{"compound": "bare Si(100) slab with p(2×2) dimer buckling", "system": "Al atom (bonded to O and 2 C, and to Si of the surface) of intact adsorbed AlMe2(OiPr), coverage 0.85 per nm²", "method": "PBEsol ΔSCF on r²SCAN+rVV10 geometries", "remark": "its lab check passed, but had no case like this; its calibration, in a metal, may not carry over; at best metastable, as a reacted form is lower", "core-level Al 2p3/2 binding energy (from the vacuum level of the adsorbate-free surface, calibrated to one measured line) [eV]": 77.73}
{"compound": "bare NiAl(110)", "system": "surface Al atom (bonded to 6 Ni and 2 Al, and to F of the adsorbate; 0.3 Å above the adsorbate-free surface's top heavy atom) beside reacted hexafluorobutadiene (split into 2 × F (on Al) and C4F4 (on Al and Ni)), coverage 1.08 per nm²", "method": "RPBE ΔSCF on r²SCAN+rVV10 geometries", "remark": "its lab check passed, but had no case like this; its calibration, in a metal, may not carry over; other products may be lower", "core-level Al 2p3/2 binding energy (from the Fermi level, calibrated to one measured line) [eV]": 72.66}
{"compound": "NH2/NH3-terminated AlN(0001) (3:1, one adsorbate on each top Al atom)", "system": "surface Al atom (bonded to 3 N, and to Cl of the adsorbate; 1.9 Å below the adsorbate-free surface's top heavy atom) beside reacted Si2Cl6 (split into Cl5H2NSi2 (with NH2 from the slab, with no bond to the surface) and Cl (on Al)), coverage 1.00 per nm²", "method": "r²SCAN ΔSCF on r²SCAN+rVV10 geometries", "remark": "its lab check passed, but had no case like this; the slab has an unscreened polarization field; the slab's own field lowers the top's lines by roughly 0.55 eV against the substrate's; its calibration, in a metal, may not carry over; other products may be lower", "core-level Al 2p3/2 binding energy (from the vacuum level of the adsorbate-free surface, calibrated to one measured line) [eV]": 77.58}
{"compound": "clean RuAl(110)", "system": "surface Al atom (bonded to 6 Ru and 3 Al, and to Cl of the adsorbate; level with the adsorbate-free surface's top heavy atom; one of 2 alike) beside reacted GeCl4 (split into ClGe (on Ru) and 3 × Cl (on Al and Ru)), coverage 1.00 per nm²", "method": "PBEsol ΔSCF on r²SCAN+rVV10 geometries", "remark": "its lab check passed, but had no case like this; its calibration, in a metal, may not carry over; other products may be lower", "core-level Al 2p3/2 binding energy (from the Fermi level, calibrated to one measured line) [eV]": 72.36}
{"compound": "bare amorphous InGaZnO4 substrate", "system": "Al atom (in C4H10Al; bonded to 2 C, and to 2 O of the surface) of reacted AlEt3 (split into C4H10Al (on O) and C2H5 (on Ga)), coverage 0.86 per nm²", "method": "PBEsol ΔSCF on r²SCAN+rVV10 geometries", "remark": "its lab check passed, but had no case like this; one small patch, and a learned potential made the glass; its calibration, in a metal, may not carry over; other products may be lower", "core-level Al 2p3/2 binding energy (from the vacuum level of the adsorbate-free surface, calibrated to one measured line) [eV]": 78.06}
{"compound": "clean Al(111) surface", "system": "surface Al atom (bonded to 6 Al, and to Cl and Ti of the adsorbate; 0.3 Å above the adsorbate-free surface's top heavy atom; one of 2 alike) beside intact adsorbed TiCl4, coverage 0.91 per nm²", "method": "PBEsol ΔSCF on r²SCAN+rVV10 geometries", "remark": "its lab check passed, but had no case like this", "core-level Al 2p3/2 binding energy (from the Fermi level, calibrated to one measured line) [eV]": 73.12, "core-level Al 2p3/2 binding-energy shift (relative to the substrate's own line) [eV]": 0.48}
{"compound": "pristine (0001) facet of α-phase Al2O3", "system": "surface Al atom (bonded to 3 O, and to O of the adsorbate; 0.3 Å above the adsorbate-free surface's top heavy atom; one of 2 alike) beside intact adsorbed CoCp(CO)2, coverage 0.73 per nm²", "method": "PBEsol ΔSCF on r²SCAN+rVV10 geometries", "remark": "its lab check passed, but had no case like this; its calibration, in a metal, may not carry over", "core-level Al 2p3/2 binding energy (from the vacuum level of the adsorbate-free surface, calibrated to one measured line) [eV]": 78.63}
{"compound": "silanol-terminated SiO2 (α-cristobalite, (101) face) with 4.9 single ≡Si–OH sites per nm²", "system": "Al atom (in C2H6Al; bonded to 2 C, and to O of the surface) of the adsorbed product of the step O-SiMe3* + Al2Me6 → O-Al2Me5* + SiMe4 (earlier: SiMe3(NMe2) binds at O-H and loses NMe2 as HNMe2), coverage 0.61 per nm²", "method": "HSE06 ΔSCF on r²SCAN+rVV10 geometries", "remark": "its lab check passed, but had no case like this; its calibration, in a metal, may not carry over; the product may have lower forms", "core-level Al 2p3/2 binding energy (from the vacuum level of the adsorbate-free surface, calibrated to one measured line) [eV]": 78.88}
{"compound": "bare Ir(111)", "system": "Al atom (in AlCl2; bonded to 2 Cl, and to 3 Ir of the surface) of the adsorbed product of the step AlCl3 → AlCl2* + Cl*, coverage 0.98 per nm²", "method": "RPBE ΔSCF on r²SCAN+rVV10 geometries", "remark": "its lab check passed, but had no case like this; its calibration, in a metal, may not carry over; the product may have lower forms", "core-level Al 2p3/2 binding energy (from the Fermi level, calibrated to one measured line) [eV]": 73.06}
{"compound": "bare β-Si3N4(0001)", "system": "Al atom (bonded to 3 Cl, and to N of the surface) of intact adsorbed AlCl3, coverage 0.67 per nm²", "method": "PBEsol ΔSCF on r²SCAN+rVV10 geometries", "remark": "its lab check passed, but had no case like this; the surface is metastable, as it has a lower form; its calibration, in a metal, may not carry over; at best metastable, as a reacted form is lower", "core-level Al 2p3/2 binding energy (from the vacuum level of the adsorbate-free surface, calibrated to one measured line) [eV]": 81.06}
{"compound": "pristine (001) facet of m-HfO2", "system": "Al atom (in C2H6Al; bonded to 2 C, and to 2 O of the surface) of reacted AlMe3 (split into C2H6Al (on Hf and O) and CH3 (on Hf)), coverage 0.95 per nm²", "method": "r²SCAN ΔSCF on r²SCAN+rVV10 geometries", "remark": "its lab check passed, but had no case like this; the surface is metastable, as it has a lower form; its calibration, in a metal, may not carry over; other products may be lower", "core-level Al 2p3/2 binding energy (from the vacuum level of the adsorbate-free surface, calibrated to one measured line) [eV]": 78.83}
{"compound": "clean W(110) surface", "system": "Al atom (in C2H6Al; bonded to 2 C, and to 4 W of the surface) of reacted AlMe2Cl (split into C2H6Al (on W) and Cl (on W)), coverage 0.88 per nm²", "method": "r²SCAN ΔSCF on r²SCAN+rVV10 geometries", "remark": "its lab check passed, but had no case like this; its calibration, in a metal, may not carry over; other products may be lower", "core-level Al 2p3/2 binding energy (from the Fermi level, calibrated to one measured line) [eV]": 72.23}